First-principles data

Fe3LaTa2 (P4/mmm) was studied in DFT-HSE06 (remark: doubtful: it includes the strain energy of another functional's geometry), where its formation energy equals 0.5 eV/atom.

FePdP (P4/nmm) was studied in DFT-HSE06 (remark: doubtful: it includes the strain energy of another functional's geometry), where its formation energy equals -0.2 eV/atom.